Calculated properties

With r2SCAN + harmonic transition-state theory, we obtain for a normal Si-O bond near the amorphous SiO<sub>2</sub>/amorphous InGaZnO<sub>4</sub> interface (model 2) (2.1 Å into the amorphous SiO2 from interface 1, total charge 0, reaction: Si-O + HF → Si-F + H-O) (remark: one path at one site in one model; may include a change elsewhere in the stack; only H's modes are counted, with one too many at the saddle; no tunnelling; not checked against measurements) a KIE (k<sub>H</sub>/k<sub>D</sub>) of the forward reaction at 125 °C of 1.6, a KIE (k<sub>H</sub>/k<sub>D</sub>) of the forward reaction at 400 °C of 1.4, a factor by which the reverse reaction is faster with hydrogen than with deuterium at 125 °C of 1.8 and a factor by which the reverse reaction is faster with hydrogen than with deuterium at 400 °C of 1.4.
With r2SCAN + harmonic transition-state theory, we obtain for an N dangling bond (backed by two Si) near the interface of nitrided SiO2 on Si(110) (0.3 Å into the amorphous SiO2 from interface 2, total charge +1, reaction: N-H + H in a bond of the channel → bare N + H2) (remark: one path at one site in one model; a route with other bond changes is lower; only H's modes are counted; no tunnelling; not checked against measurements) a KIE (k<sub>H</sub>/k<sub>D</sub>) of the forward reaction at 125 °C of 3.3, a KIE (k<sub>H</sub>/k<sub>D</sub>) of the forward reaction at 400 °C of 2.3, a factor by which the reverse reaction is faster with hydrogen than with deuterium at 125 °C of 1.9 and a factor by which the reverse reaction is faster with hydrogen than with deuterium at 400 °C of 2.0.
With r2SCAN + harmonic transition-state theory, we obtain for a Si dangling bond back-bonded to three O atoms near the interface of SiO<sub>2</sub> on Si<sub>0.75</sub>Ge<sub>0.25</sub>(001) strained to Si (3.6 Å into the amorphous SiO2 from interface 2, total charge 0, reaction: Si-Cl + H2O → Si-OH + HCl) (remark: one path at one site in one model; the reactants have a lower arrangement; only H's modes are counted, with one too many at the saddle; no tunnelling; not checked against measurements) a KIE (k<sub>H</sub>/k<sub>D</sub>) of the forward reaction at 125 °C of 1.1 and a KIE (k<sub>H</sub>/k<sub>D</sub>) of the forward reaction at 400 °C of 1.0.
With r2SCAN + harmonic transition-state theory, we obtain for a C3≡Si• dangling bond near the SiO<sub>2</sub>/4H-SiC(11-20) interface (0.8 Å into the 4H-SiC from interface 2, total charge 0, reaction: Si-H → H in one of that atom's back bonds) (remark: one path at one site in one model; an end point may not be fully relaxed; only H's modes are counted; no tunnelling; the same calculation in HSE06 missed its lab check) a KIE (k<sub>H</sub>/k<sub>D</sub>) of the forward reaction at 125 °C of 2.0, a KIE (k<sub>H</sub>/k<sub>D</sub>) of the forward reaction at 400 °C of 1.7, a factor by which the reverse reaction is faster with hydrogen than with deuterium at 125 °C of 2.5 and a factor by which the reverse reaction is faster with hydrogen than with deuterium at 400 °C of 1.9.
With r2SCAN + harmonic transition-state theory, we obtain for a regular O atom near the interface of amorphous HfO2 on amorphous In2O3 (0.0 Å into the amorphous HfO2 from interface 1, total charge +1, reaction: O-H → H on another O, sought towards the channel's middle) (remark: one path at one site in one model; may include a change elsewhere in the stack; only H's modes are counted, with one too many at the saddle; no tunnelling; not checked against measurements) a KIE (k<sub>H</sub>/k<sub>D</sub>) of the forward reaction at 125 °C of 1.1, a KIE (k<sub>H</sub>/k<sub>D</sub>) of the forward reaction at 400 °C of 1.1, a factor by which the reverse reaction is faster with hydrogen than with deuterium at 125 °C of 1.2 and a factor by which the reverse reaction is faster with hydrogen than with deuterium at 400 °C of 1.1.
With r2SCAN + harmonic transition-state theory, we obtain for a near-interface Ga dangling bond with three N back-bonds at Si<sub>3</sub>N<sub>4</sub> on both polar faces of GaN (0.6 Å into the GaN from interface 1, the Ga face, (0001), of GaN against Si3N4, total charge +1, reaction: Ga-H + H on an anion → bare Ga + H2) (remark: one path at one site in one model; only H's modes are counted; no tunnelling; not checked against measurements) a KIE (k<sub>H</sub>/k<sub>D</sub>) of the forward reaction at 125 °C of 3.2, a KIE (k<sub>H</sub>/k<sub>D</sub>) of the forward reaction at 400 °C of 2.2, a factor by which the reverse reaction is faster with hydrogen than with deuterium at 125 °C of 2.0 and a factor by which the reverse reaction is faster with hydrogen than with deuterium at 400 °C of 1.9.
With r2SCAN + harmonic transition-state theory, we obtain for near-interface oxygen vacancy in a-Al<sub>2</sub>O<sub>3</sub>/a-InGa<sub>3</sub>Zn<sub>2</sub>O<sub>8</sub> (0.8 Å into the amorphous InGa3Zn2O8 from interface 2, total charge +2, reaction: H in the O vacancy + H on a nearby anion → the vacancy + H2) (remark: one path at one site in one model; the reactants have a lower arrangement; only H's modes are counted; no tunnelling; not checked against measurements) a KIE (k<sub>H</sub>/k<sub>D</sub>) of the forward reaction at 125 °C of 2.2 and a KIE (k<sub>H</sub>/k<sub>D</sub>) of the forward reaction at 400 °C of 1.7.
Calculations on an N dangling bond (backed by two Si) near the interface of Si4O5N2 on Si(001) (4.6 Å into the amorphous Si4O5N2 from interface 2, total charge 0, reaction: N-H → bare N + H on a nearby anion) with r2SCAN + harmonic transition-state theory (remark: one path at one site in one model; only H's modes are counted; no tunnelling; not checked against measurements) yield a KIE (k<sub>H</sub>/k<sub>D</sub>) of the forward reaction at 125 °C of 3.3, a KIE (k<sub>H</sub>/k<sub>D</sub>) of the forward reaction at 400 °C of 2.2, a factor by which the reverse reaction is faster with hydrogen than with deuterium at 125 °C of 3.5 and a factor by which the reverse reaction is faster with hydrogen than with deuterium at 400 °C of 2.3.
Calculations on Si_2O≡Si dangling bond near the interface in Si(001)/SiO<sub>2</sub>/HfO<sub>2</sub> (0.6 Å into the Si from interface 1, the upper (001) face of Si against SiO2, total charge 0, reaction: Si-H + H′2 → Si-H′ + HH′) with r2SCAN + harmonic transition-state theory (remark: one path at one site in one model; more than one step, with one saddle converged; only H's modes are counted; no tunnelling; the same calculation in HSE06 missed its lab check) yield a KIE (k<sub>H</sub>/k<sub>D</sub>) of the forward reaction at 125 °C of 2.4, a KIE (k<sub>H</sub>/k<sub>D</sub>) of the forward reaction at 400 °C of 2.1, a factor by which the reverse reaction is faster with hydrogen than with deuterium at 125 °C of 2.0 and a factor by which the reverse reaction is faster with hydrogen than with deuterium at 400 °C of 2.0.